compound; system; method; remark; result
clean Co(0001) surface; "reaction MoCl5 → MoCl5* (between the inhibitors) at a full inhibitor layer of acetic acid (bound by AcOH → C2H3O2* + ½ H2; 6.8 per nm²), less one molecule per cell,, 1.47 nm² cell, gas at 10 Pa"; transition-state theory on r2SCAN+rVV10; "not checked against measurements; from a constrained structure, not a true saddle; other bonds change too; the adsorbed precursor is ionized, so this holds only at about one per cell; the inhibitors move aside, over an unknown barrier; the product can fall back, so it assumes a further step that takes 1 s; the top may be a constrained point on the way into the layer; with estimated vibrations"; "log10 of the net rate per site in s⁻¹, ignoring competing reactions (250 °C) 4.1; log10 of the net rate per site in s⁻¹, ignoring competing reactions (400 °C) 4.1; log10 of the net rate per site in s⁻¹, ignoring competing reactions (550 °C) 3.4"
electron-impact fragmentation of BHI2 gas into the cation BI2⁺ and the atomic anion H⁻; -; B2GP-PLYP-D3(BJ)//ωB97X-D3(BJ); not checked against measurements; thermochemical threshold energy at 0 K 10.43 eV
C at the coincidence interface of Cu(111) with β-Si3N4(0001); one solute atom per 0.50 nm², matched at 9:1 surface cells, rotated by 0°, Si3N4 strained by -0.3% and -0.3%; RPBE; "not checked against measurements; an idealized interface, with no sites tried inside the Si3N4"; segregation energy from an interstitial site in bulk Cu (negative if bound) (most stable site) -1.00 eV
neutral S atom interacting with a neutral Bi atom in vacuum; lowest electronic state found, spin-unrestricted; scalar-relativistic r2SCAN; -; "net number of unpaired spins (0.3 Å apart) 1; net number of unpaired spins (0.35 Å apart) 1; net number of unpaired spins (0.4 Å apart) 1; net number of unpaired spins (0.45 Å apart) 1; net number of unpaired spins (0.5 Å apart) 3; net number of unpaired spins (0.6 Å apart) 3"
w-GaN with 50% Sc on the cation sublattice, ordered as complete columns parallel to c; stress-free, Ga24Sc24N48 cell; LDA; not checked against measurements; "static permittivity perpendicular to c (at fixed strain) 11.50; static permittivity along c (at fixed strain) 15.05"
an isolated pair of neutral Rb and Pd atoms; lowest electronic state found, spin-unrestricted; scalar-relativistic r2SCAN; -; "expectation value of S² (2.2 Å apart) 0.75; expectation value of S² (2.4 Å apart) 0.76"
organosilicate glass (SiCOH) with two methyl groups to three Si (modelled as Si27C18O45H54); reaction Si-O + H2S → Si-SH + H-O of one molecule with one Si-O bond, at one 1.63 Å bond picked as typical, with the attacked Si bonded to 3 O and 1 C, and the leaving O to 2 Si at an angle of 148° to the bond; transition-state theory on r2SCAN+rVV10; "not checked against measurements; the glass is a bond-switching model; rough, as the saddle's unstable mode wasn't resolved; no tunnelling or back reaction"; log10 of the prefactor in s⁻¹ (including the zero-point term, 900 °C) 11.4
elementary step AlH2Br* + * → AlH2* + Br* on Al3Ti(110) with Al termination; -; r2SCAN+rVV10//rev-vdW-DF2; "the same calculation in rev-vdW-DF2 missed its lab check; the top lies below the separated reactants or products"; "activation barrier from the adsorbed reactant 0.28 eV; energy of the transition state relative to the gas-phase reactant -1.92 eV"
bare Cu(111); reaction Ru(EtCp)(dmpd) → Ru(dmpd)* + EtCp* (Ru(EtCp)(dmpd) = (2,4-dimethylpentadienyl)(ethylcyclopentadienyl)ruthenium), 0.88 nm² cell; rev-vdW-DF2//r2SCAN+rVV10; not checked against measurements; reaction energy (from the separated reactants to the adsorbed products) -0.30 eV
bare InN(0001)-2×2 surface with In adatoms; "reaction H2O(g) → OH* + H* (dissociative adsorption; OH goes to the In rest atom and H to the In adatom) at an adatom and the nearest rest atom (bare In and bare In), 1.30 nm² cell"; HSE06-D3(BJ)//r2SCAN+rVV10; "not checked against measurements; its electronic state is in doubt"; reaction energy (from the separated reactants to the product) -1.57 eV
10-cation-layer rutile (P42/mnm) TiO2(001) slab in vacuum; 2×2 cell, with 2 H2O taken up on each face per 84 Å² cell; r2SCAN+rVV10; not checked against measurements; "mean bond length in cation layer 1 (counted from the surface, mean of both faces) 1.848 Å; mean bond length in cation layer 2 (counted from the surface, mean of both faces) 1.886 Å; mean bond length in cation layer 3 (counted from the surface, mean of both faces) 1.938 Å; mean bond length in cation layer 4 (counted from the surface, mean of both faces) 1.942 Å; mean bond length in cation layer 5 (counted from the surface, mean of both faces) 1.947 Å"
Ta(NMe2)5 adsorbed on bare RuAl(110); coverage 1.00 per nm², intact; r2SCAN+rVV10; at best metastable, as a reacted form is lower in r2SCAN+rVV10; "shortest bond from adsorbate Ta to surface Al 3.17 Å; shortest bond from adsorbate C to surface Ru 2.55 Å; shortest bond from adsorbate N to surface Ru 2.19 Å; shortest bond from adsorbate H to surface Ru 1.96 Å; largest change in Ta-N bond length on adsorption 0.214 Å; largest change in C-H bond length on adsorption 0.036 Å"
amorphous Al2O3 with 7.2 OH per nm²; inhibitor layer of iodoethane (bound by EtI + H* → C2H5* + HI), 1.11 nm² cell; optB88-vdW//r2SCAN+rVV10; "r2SCAN+rVV10 missed its lab check on layers' densities and losses; one patch of a glass that a learned potential made; the full layer is unfavourable at 200 °C and 100 Pa; the slab has a lower form"; "reaction energy per added molecule (from 3.6 to 4.5 per nm²) 0.46 eV; reaction energy per added molecule (from 4.5 to 5.4 per nm²) 0.81 eV"
gas-phase reaction BiMe2(NCO) → BiMe2 + NCO; -; ωB97M(2)//PBE0-D3(BJ); not checked against measurements; bond dissociation enthalpy at 298 K 317.5 kJ/mol
electron-impact fragmentation of SiH2FCl gas into the cation SiHFCl⁺ and the atomic anion H⁻; -; ωB97M-V//ωB97X-D3(BJ); not checked against measurements; thermochemical threshold energy at 0 K 11.16 eV
gas-phase dissociative ionization e⁻ + InH3(SMe2) → InH3⁺ (as loosely held pieces) + Me2S + 2 e⁻; -; ωB97M-V//ωB97X-D3(BJ); not checked against measurements; thermochemical threshold energy at 0 K 10.29 eV
zinc-blende boron nitride; As_B center, charge +2, no free-carrier scattering, 1e20 defects/cm³; r2SCAN + T-matrix and Boltzmann transport; "this method missed its lab check on dopants that give free carriers; the defect's scattering is probably a little low"; "lattice thermal conductivity at 200 K 504 W/(m K); lattice thermal conductivity at 400 K 300 W/(m K); lattice thermal conductivity at 600 K 255 W/(m K)"
otherwise adsorbate-free Si(001)-(2×1) capped by one monolayer of Ge; "reaction PH2* → PH* + H* (decomposition of an adsorbed fragment; the group's H moves to a surface Ge atom that is two bonds from its site, and its P atom bonds to a surface Ge atom that is two bonds from its site) at the two atoms of one dimer (Ge-PH2 and Ge-H), 2.36 nm² cell"; RPBE//r2SCAN+rVV10; "r2SCAN+rVV10 missed its lab check on barriers; a spin crossing wasn't calculated; a state with two lone dangling bonds may have a lower, spin-polarized form"; "activation barrier 1.36 eV; reverse barrier 0.64 eV"
the Σ13 (31-40)[0001] symmetric tilt grain boundary in hcp Zr; -; PBEsol + Landauer transport; "the same calculation in r2SCAN missed its lab check; may depend on the cell's size"; "specific resistance 2.40 fΩ m²; mean electron reflection probability 55.2 %; Landauer conductance per area 0.2300 ×10¹⁵ S/m²"
a single Co adatom on Ta(110) with In in a quarter of its top layer; -; RPBE; "the same calculation in r2SCAN+rVV10 missed its lab check on metal adatoms; functionals disagree on its spin; the added element's arrangement is assumed"; adsorption energy from the free atom (negative if bound) -4.073 eV
gaseous Sc(acac)3; 10 Pa in 100 Pa of N2, acac: acetylacetonate; unimolecular rate theory on PBE0-D3(BJ); the same calculation in ωB97M-V missed its lab check on main-group rates; "log10 of an upper bound on the total one-step unimolecular decomposition rate in s⁻¹ (100 °C) -18.9; log10 of an upper bound on the total one-step unimolecular decomposition rate in s⁻¹ (200 °C) -10.7; log10 of an upper bound on the total one-step unimolecular decomposition rate in s⁻¹ (300 °C) -5.3; log10 of an upper bound on the total one-step unimolecular decomposition rate in s⁻¹ (400 °C) -1.6; temperature at which an upper bound on the total one-step unimolecular decomposition rate reaches 0.01 s⁻¹ 390 °C"
bare TiN(100); "reaction MoOF4 → MoOF3* + F* at a full inhibitor layer of aniline (bound by aniline → C6H6N* + ½ H2; 4.5 per nm²), less one molecule per cell,, 1.78 nm² cell, gas at 10 Pa"; transition-state theory on rev-vdW-DF2//r2SCAN+rVV10; "not checked against measurements; from a constrained structure, not a true saddle; with estimated vibrations"; "log10 of the net rate per site in s⁻¹, ignoring competing reactions (250 °C) 4.2; log10 of the net rate per site in s⁻¹, ignoring competing reactions (400 °C) 4.2; log10 of the net rate per site in s⁻¹, ignoring competing reactions (550 °C) 4.1"
amorphous InGaZnO4 surface at a coverage of 6.9 OH per nm²; "B atom (in B2H5; bonded to 4 H and B) of reacted B2H6 (split into B2H5 (on O) and H (on Ga)), coverage 0.86 per nm²"; r2SCAN+rVV10; "one small patch, and a learned potential made the glass; the surface is metastable, as it has a lower form; other products may be lower"; "shortest bond length B-H 1.19 Å; longest bond length B-H 1.28 Å; bond length B-B 1.79 Å; height above the adsorbate-free surface's top heavy atom 1.6 Å"
a bilayer of MoSSe (Se-Mo-S from the bottom) on WSe2 in AbA AcA stacking; sites lettered from the bottom, anions in capitals, strained to a common lattice; HSE06-D3(BJ) on r2SCAN+rVV10 geometries; "not checked against measurements; sensitive to the layer spacing, which this method didn't relax"; energy relative to AbA BaB stacking 132.91 meV per unit cell